{"formula": "Si3CGe2", "sg": "Cm, No. 8", "case": "phosphorus substituting for carbon (P_C) (site 1 of 2), 1 of 6 replaced", "xc": "r²SCAN", "substitution energy E_sub [eV]": -1.27}
{"formula": "ordered Ga0.75Al0.25As", "sg": "Cm, No. 8", "experiment": "Ga0.75Al0.25As (alloy, F-43m): band gap = 1.81 eV (film, 300 K, direct, reflectivity)", "xc": "r2SCAN+D3(BJ)", "computed largest energy gap near the Fermi level [eV]": 0.868, "computed energy gap between occupied and unoccupied states [eV]": 0.868}